Simulation summary

Calculations on an In atom (bonded to 5 O; to 6 O without the defect; 3.64 Å from the defect) at two interstitial H from a split H2 (charge 0; as one H on metal and a hydroxyl; the metals nearest to either H are In at 1.8 Å, In at 2.6 Å, In at 2.6 Å, In at 2.6 Å and In at 2.7 Å) in amorphous In-Ga-Zn oxide (In:Ga:Zn = 4:1:1) with HSE06 on r2SCAN geometries (remark: such values missed their lab check, which had only other elements; a learned potential made the glass) yield a quadrupole coupling C_Q of ¹¹⁵In of -139 MHz.
With r2SCAN + a Boltzmann size-effect model, we obtain for orthorhombic HfAu3 [No. 59] ((001) surface on top, [100] current flow, single-crystal, purely diffuse surfaces, a the shorter of the a and b axes) (remark: not checked against measurements; its bulk resistivity comes from a calculation that missed its lab check) a thin-film resistivity at 295 K (5 nm thick) of 29.6 μΩ cm, a thin-film resistivity at 295 K (10 nm thick) of 25.9 μΩ cm and a thin-film resistivity at 295 K (20 nm thick) of 23.8 μΩ cm.
With r2SCAN on HSE06 geometries, we obtain for the (Zr_Hf–N_i) defect complex in monoclinic hafnium(IV) oxide [No. 14] (spin-1/2 center with charge 0 and roughly C1 symmetry) (remark: this charge is never the stable one) a net spin on all the Hf atoms of -0.01 electrons, a net spin on all the N atoms of 0.68 electrons, a net spin on all the O atoms of 0.33 electrons and a net spin on all the Zr atoms of 0.01 electrons.
With r²SCAN, we obtain for an O atom (bonded to 2 In and 2 Ga; 3.07 Å from the defect) at an O vacancy (charge 0; the missing O was bonded to 1 In, 1 Ga and 1 Zn; nearest metals Zn at 1.6 Å, Ga at 1.6 Å, In at 2.2 Å, Ga at 3.2 Å and Ga at 3.7 Å) in amorphous In-Ga-Zn-O (In:Ga:Zn = 3:2:1) (remark: not checked against measurements; a learned potential made the glass; with the core hole its sign may differ) an initial-state O 1s binding-energy shift (relative to its element's mean in the defect-free film) of 0.48 eV and an initial-state O 1s binding-energy shift (relative to the same atom without the defect) of 0.10 eV.
Calculations on the reaction GeCl4(g) + H* → GeCl3* + HCl(g) (exchange with a surface group; the two bonds swap partners) at a surface Si atom on Si(111):H (1.15 nm² surface cell) with HSE06-D3(BJ)//r2SCAN+rVV10 with a CCSD(T) cluster correction (remark: not checked against measurements) yield an adsorption energy before reaction (negative if bound) of -0.39 eV, a reaction energy (from the separated reactants to the separated products) of -0.32 eV, a reaction energy (from the separated reactants to the adsorbed products, before desorption) of -0.55 eV and a desorption energy of the gaseous product of 0.23 eV.
Calculations on the recoil ejection of Cl from the surface of hydroxylated α-Al2O3(0001), with 15.3 bridging OH per nm², then modified (added HCl: 0.7 per nm²) (kick along the outward normal to the Cl atom, which has no covalent bonds to the surface and is outermost, 1.37 nm² cell at 0 K) with RPBE on r2SCAN geometries (remark: not checked against measurements; it's an ion on the surface but leaves neutral, so this includes moving an electron) yield a frozen-atom removal energy (to take neutral Cl far away with every atom frozen) of 5.24 eV.
Calculations on vacant O site near the boundary between non-crystalline La2O3 and non-crystalline HfO2 (3.2 Å deep in the a-HfO2 layer measured from interface 2, bonded to 3 Hf) with TASK (remark: one site in one model; shallow levels aren't counted; a lower structure may be missing) yield a stable charge with the Fermi level at the VBM of amorphous La2O3 of 2 e and a stable charge with the Fermi level at the CBM of amorphous La2O3 of -2 e.
Calculations on a perovskite (CaTiO3)_8 cell with Bi occupying 1 and Na occupying 1 of the Ca positions (most stable of the arrangements considered, mechanically free, symmetry Pm) with PBEsol (remark: not checked against measurements) yield a lowest zone-center optical phonon (40-atom cell, no LO-TO splitting) of 61 cm-1 and a highest zone-center optical phonon (40-atom cell, no LO-TO splitting) of 798 cm-1.
With HSE06, we obtain for Cd on Be's site in wurtzite BeO [P63mc] (remark: a charge may not be stable) an emission width at 300 K (hole capture at charge -1) of 0.84 eV.
With r²SCAN, we obtain for Zr on Hf's site in HfB2 [P6/mmm] (rich limits set by the pure elements or spontaneous vacancies, ignoring other compounds) (remark: not checked against measurements; may not be converged with the cell's size) a solution energy (Hf-rich, Zr from bulk Zr) of 0.03 eV and a solution energy (B-rich, Zr from bulk Zr) of -3.18 eV.
With HISS + one-dimensional multiphonon theory with HSE06 coupling, we obtain for the (Fe_Ga–Ge_Ga) defect complex in wurtzite gallium mononitride [No. 186] (net spin moment: 5 μB for charge +1, 4 μB for charge 0) (remark: other routes probably dominate; such values missed their lab check badly, and real capture can be far faster) a direct multiphonon capture cross-section at 300 K (electron capture at charge +1) of 5.8e-20 cm² and a direct multiphonon capture cross-section at 300 K (hole capture at charge 0) of 1.3e-23 cm².
Calculations on polar orthorhombic (Pca21) HfO2 with La on 6.25% of the cation sites and Nb on 6.25% of the cation sites ((001) film at -2% biaxial strain, one quasi-random Hf28La2Nb2O64 cell, uniform polarization reversal through the tetragonal structure) with HSE06 on r2SCAN+rVV10 geometries (remark: not checked against measurements) yield a switching barrier of 49.1 meV per formula unit.
With optB88-vdW//rev-vdW-DF2, we obtain for the reaction Cu(acac)2* → Cu(acac)* + acac* on Al-terminated θ-CuAl2(001) precovered with 1.6 acac per nm² (1.83 nm² cell, acac: acetylacetonate) (remark: the same calculation in rev-vdW-DF2 missed its lab check on clean surfaces' barriers; the saddle has no imaginary mode on a rigid slab; the surface itself rearranges; the layer rearranges into a higher form than its reference, and a lower one may exist; the saddle is mainly another motion than the bond's breaking; the clean surface's value is doubtful) an energy of the transition state less that on the clean surface, both relative to the gas of 0.14 eV.
With PBEsol ΔSCF on r2SCAN+rVV10 geometries, we obtain for an O atom (in C12H9Co2O6; bonded to C; O-C 1.18 Å) of reacted dicobalt hexacarbonyl tert-butylacetylene (split into C12H9Co2O6 (on O and Ru) and H (on Ru)) on Ru(0001), with a quarter layer of O in hcp hollows (2×2) (coverage 0.57 per nm²) (remark: its lab check passed, but had no case like this; other products may be lower) a core-level O 1s binding energy (from the Fermi level, calibrated to one measured line) of 531.16 eV.
Calculations on INT2 for cleavage of the Si-Ge bond of the SiGe model cluster SiF3-Ge(GeH3)3 by F⁻ in aqueous solution (3 further explicit waters, etchant at 1 mol/L, associative path; at this point: adduct) with ωB97M-V/SMD//B3LYP-D4 yield a Si-Ge Wiberg bond order (bond to the leaving group) of 0.71, an intrinsic atomic orbital charge on the central Si of 1.78 e, an intrinsic atomic orbital charge on the leaving Ge of -0.24 e and a Si-O Wiberg bond order (new bond) of 0.35.
Calculations on the C_O defect in ordered Hf0.5Zr0.5O2 [No. 7] (on the O sublattice with 2 Hf and 2 Zr neighbours, average bond length 2.19 Å, total magnetization 1 μB for q = +5 and 0 μB for q = +4) with HISS (remark: it has rearranged away from the named sites; one charge is never the lowest (negative U); an unsure charge correction; a lower structure may be missing; the host also self-traps holes; such values missed their lab check) yield a vertical emission energy if radiative (hole capture at charge +4) of 0.63 eV and a vertical photoionization energy (hole release from charge +5) of 4.02 eV.